{"compound": "HfO2/SiO2 dielectric stack on the (001) surface of Si0.5Ge0.5 constrained in plane to the Si lattice constant", "system": "O atom (bonded to 1 Si at 1.59 Å and 1 Hf at 2.01 Å with an angle of 160°; 0.1 Å into the amorphous HfO2 from the SiO2/HfO2 interface nearest the channel's lower face) in a stack", "method": "HSE06 ΔSCF", "remark": "atoms' shifts narrowly missed their lab check; one small model of the interface; the alloy is an ordered stand-in; includes this model's interface dipole", "core-level O 1s binding-energy shift (relative to the mean line inside the amorphous SiO2 on the channel's upper face) [eV]": -1.01}
{"compound": "added Mo atom in a-WN", "system": "relaxation started from the biggest holes in the network, averaged over sites", "method": "RPBE on r2SCAN geometries", "remark": "not checked against measurements; a learned potential made the glass", "solution energy (against bulk Mo) [eV]": 0.22}
{"compound": "gas-phase protolysis Pt(acac)2 + H2O2 → Pt(acac)(OOH) + Hacac", "system": "Hacac: acetylacetone (enol), acac: acetylacetonate", "method": "transition-state theory with Eckart tunneling on PBE0-D3(BJ)//ωB97X-D3(BJ)", "remark": "the same calculation in ωB97M-V missed its lab check on rates; in ωB97M-V at 300 °C it's limited by the products' separation, so only an upper bound; part of the path wasn't followed, so the barrier may be higher; a far lower saddle may exist; a second search found a slower path, over a saddle", "log10 of the rate constant in cm³ molecule⁻¹ s⁻¹ (100 °C, high-pressure limit)": -25.5, "log10 of the rate constant in cm³ molecule⁻¹ s⁻¹ (200 °C, high-pressure limit)": -21.5, "log10 of the rate constant in cm³ molecule⁻¹ s⁻¹ (300 °C, high-pressure limit)": -19.0, "log10 of the rate constant in cm³ molecule⁻¹ s⁻¹ (400 °C, high-pressure limit)": -17.3}
{"compound": "amorphous Al2O3 on amorphous SiO2", "system": "Al atom (bonded to 5 O at 1.77 to 2.09 Å; 4.6 Å from the defect's centre; 1.8 Å into the amorphous Al2O3 from the interface) at interstitial H (charge +1; 0.1 Å into the amorphous Al2O3 from the interface) in a stack", "method": "r2SCAN ΔSCF on HSE06 geometries", "remark": "atoms' shifts narrowly missed their lab check; one small model of the interface; includes a wider rearrangement of the stack; the frozen core made Al's shifts 12% off in test molecules", "core-level Al 2p binding-energy shift (relative to the mean line inside the amorphous Al2O3 without the defect) [eV]": 1.20}
{"compound": "reaction AlH(CH3)2* → AlH(CH3)* + CH3* on Al/Ni-terminated NiAl(110) precovered with 3.0 (EtCp) per nm²", "system": "1.64 nm² surface supercell", "method": "harmonic transition-state theory on optB88-vdW//rev-vdW-DF2", "remark": "the same calculation in rev-vdW-DF2 missed its lab check on clean surfaces' barriers; the saddle has no imaginary mode on a rigid slab; any barrier to entering the layer is left out", "log10 of the reaction probability per collision from the gas (300 °C, if the layer doesn't block it)": -0.8}
{"compound": "baddeleyite (zirconia)", "system": "Nb substituting for Zr complexed with the Zr vacancy (Nb_Zr–V_Zr), lowest-energy configuration for each charge state", "method": "DD-r2SCAN", "remark": "its two charges lie on unlike sites or axes; not checked against measurements", "transition level above valence band (-3/-4) [eV]": 5.05, "pressure coefficient of the transition level's height above the valence band (-3/-4) [meV/GPa]": 34, "pressure coefficient of the transition level's depth below the conduction band (-3/-4) [meV/GPa]": -32}
{"compound": "reaction Ru(CH3NC(CH3)NCH2)(Me-amd)(CO)2* → Ru(Me-amd)(CO)2* + CH3NC(CH3)NCH2* on Al/Ru-terminated RuAl(110)", "system": "Me-amd: N,N'-dimethylacetamidinate", "method": "harmonic transition-state theory on RPBE//rev-vdW-DF2", "remark": "the barrier may be far too high, as the path may not begin at the reactant's lowest pose", "log10 of the forward rate constant in s⁻¹ (200 °C)": 3.4, "log10 of the forward rate constant in s⁻¹ (300 °C)": 5.1, "log10 of the forward rate constant in s⁻¹ (400 °C)": 6.3, "log10 of the backward rate constant in s⁻¹ (300 °C, per site at unit coverages)": -1.8}
{"compound": "WCl6(a) → WCl5(a) + Cl(a) on Si-terminated t-WSi2(112) predosed to a coverage of 18.5 W atoms/nm²", "system": "1.24 nm² surface supercell", "method": "r2SCAN+rVV10//rev-vdW-DF2", "remark": "the same calculation in rev-vdW-DF2 missed its lab check on clean surfaces' barriers; the layer is metastable; only an estimate, as no saddle converged; the clean surface's value is doubtful; it binds differently on the clean surface", "energy of the transition state less that on the clean surface, both relative to the gas [eV]": -3.67}
{"compound": "SiMe2(NMe2)2 adsorbed on fluorinated bixbyite Y2O3(111), with 3.1 bridging F per nm²", "system": "coverage 0.52 × 10¹⁴ cm⁻², molecular state", "method": "r2SCAN+rVV10", "shortest bond from adsorbate N to surface Y [Å]": 2.76, "largest change in Si-N bond length on adsorption [Å]": 0.064, "largest change in C-N bond length on adsorption [Å]": 0.034}
{"compound": "a-Si2N2O surface model with a mixed termination of NH2 at 1.7/nm², OH at 3.4/nm² and NH at 3.4/nm²", "system": "band of the bend of OH bonded to Si (mixed with the rock of NH2 bonded to Si; antisymmetric Si-N stretch of NH bonded to two Si; the 3rd highest in wavenumber of 3 such; one mode per cell), 1.2 nm² supercell", "method": "rev-vdW-DF2", "remark": "not checked against measurements; one small patch, and a learned potential made the glass", "infrared intensity (per cell, field normal to the surface) [km/mol]": 0.4}
{"compound": "titanium carbide (TiC)", "space_group": "Fm-3m, No. 225", "system": "Ga substituting for Ti (Ga_Ti)", "method": "r2SCAN", "remark": "not checked against measurements", "solution energy (against bulk Ga and bulk Ti) [eV]": 5.67}
{"compound": "OH-terminated α-cristobalite SiO2(101) bearing 4.9 single Si–OH groups per square nanometer", "system": "C atom (in C4H11GaN2; bonded to 3 H and N; one of 3 alike) of the adsorbed product of the step O-Ga(NMe2)2* + H → O-Ga(NMe2)(NMeCH2)* + H2 (earlier: Ga(NMe2)3 monomer binds at O-H and loses NMe2 as HNMe2), adsorbed at an areal density of 0.61/nm²", "method": "r2SCAN on r2SCAN+rVV10 geometries", "remark": "the product may have lower forms", "Bader charge of C (ground state) [e]": 0.34, "Bader charge of C (with the core hole, counting its charge) [e]": -0.78, "adsorbate's gain of Bader electrons with the core hole (which overstates the charge transfer)": 0.12, "range of the initial-state C 1s shifts over the like atoms (highest less lowest) [eV]": 0.20}
{"compound": "amorphous indium gallium zinc oxide with an atomic ratio of In:Ga:Zn = 3:2:1", "system": "In atom (neighbours O at 2.07, 2.11, 2.21, 2.21 and 2.29 Å; nearest metal Zn at 3.32 Å; 5.21 Å from the defect) at an O vacancy holding one H (charge 0; as H on metal; the missing O was bonded to 2 In, 1 Ga and 1 Zn; nearest metals Zn at 1.9 Å, Ga at 2.0 Å, In at 2.5 Å, In at 3.0 Å and In at 3.6 Å)", "method": "HSE06 on r2SCAN geometries", "remark": "a learned potential made the glass; it may ionize in a larger cell; this form is never the stable one in HSE06", "net s spin on the atom (in its PAW sphere) [electrons]": 0.018, "net p spin on the atom (in its PAW sphere) [electrons]": 0.006, "net d spin on the atom (in its PAW sphere) [electrons]": 0.001}
{"compound": "reaction 21/2 [AlH(CH3)2]2(g) + 3 [CuI]3(g) → Cu9Al4(s) + 8 Al(CH3)3(g) + 9 Al(CH3)2I(g) + 21/2 H2(g)", "method": "RPBE//rev-vdW-DF2", "remark": "this method missed its lab check, putting depositions too far uphill", "electronic reaction energy [eV]": -3.35, "reaction free energy with each gas at 1 bar (200 °C) [eV]": -13.40, "reaction free energy with each gas at 1 bar (300 °C) [eV]": -15.33, "reaction free energy with each gas at 1 bar (400 °C) [eV]": -17.27}
{"compound": "rutile GeO2", "space_group": "P42/mnm", "system": "Hg on Ge's site, charge -1, spin 1/2, about D2h symmetry, nucleus: Ge with 6 O at 1.85 to 1.90 Å, 3.45 Å from the atom with the most spin, mean of 4 alike", "method": "HSE06", "quadrupole coupling eQVzz/h of ⁷³Ge [MHz]": 11.8, "field-gradient asymmetry η": 0.61, "net spin on the atom (in its Voronoi cell) [electrons]": 0.000, "net s spin on the atom (in its PAW sphere) [electrons]": -0.001, "net d spin on the atom (in its PAW sphere) [electrons]": 0.001}
{"compound": "an extra Ge atom in amorphous Ni60Nb40", "system": "relaxed from the largest voids, mean over sites", "method": "r2SCAN", "remark": "a learned potential made the glass", "Bader charge of Ge (at the easiest hop's saddle) [e]": -0.37, "Bader volume of Ge (at the easiest hop's saddle) [Å³]": 15.2, "magnetic moment of Ge (at the easiest hop's saddle) [μB]": 0, "distance from Ge to its nearest atom (at the easiest hop's saddle) [Å]": 2.23}